Simulation summary

According to HSE06 on r2SCAN geometries, the I2-type BSF on (0001) in InN (indium(III) nitride) (P6$_3$mc, no. 186) (3% tensile strain normal to the plane, including the work done against the constant normal stress) (remark: not checked against measurements) has a fault energy per unit area of 75.1 mJ/m². According to r2SCAN + dilute-defect thermodynamics, V vacancy in VSi2 (P6222) (remark: this method missed its lab check on diffusion in compounds) has an effective defect formation energy E$_f$,eff from the local Arrhenius slope of concentration at 300 °C, stoichiometric compound of 2.09 eV, an Arrhenius formation energy at 300 °C in Si-rich material (0.2 at.% excess Si) of 0.00 eV and an Arrhenius formation energy at 300 °C in V-rich material (0.2 at.% excess V) of 3.47 eV. According to r²SCAN, N on O's site in amorphous In-Ga-Zn oxide (In:Ga:Zn = 4:1:1) (charge -1, as a nitride ion, with N bonded to Ga at 1.93 Å, Zn at 2.00 Å, In at 2.07 Å, In at 2.14 Å) (remark: a learned potential made the glass) has a maximum harmonic wavenumber ν̃_max of the defect atoms, host held fixed of 707 cm⁻¹ and a net atomic charge of that N from Bader analysis of -1.55 e. At the transition-state theory on rev-vdW-DF2//r2SCAN+rVV10 level, the reaction [C4H9O3P]H* + Mo(NtBu)2(NMe2)2 → [C4H9O3P]Mo(NtBu)2(NMe2)* + HNMe2 (Mo(NtBu)2(NMe2)2 = bis(tert-butylimido)bis(dimethylamido)molybdenum) at a full inhibitor layer of butylphosphonic acid (bound by BuPO3H2 → PC4H10O3* + ½ H2; 5.9 per nm²) on clean molybdenum (110) surface (1.54 nm² supercell, gas pressure 10 Pa) (remark: not checked against measurements; from a constrained structure, not a true saddle; the final products' energy is unknown; with estimated vibrations) shows a log10 of the net turnover frequency in s⁻¹ at 150 °C, neglecting competing reactions of -76.9, a log10 of the net turnover frequency in s⁻¹ at 250 °C, neglecting competing reactions of -63.5 and a log10 of the net turnover frequency in s⁻¹ at 350 °C, neglecting competing reactions of -54.3.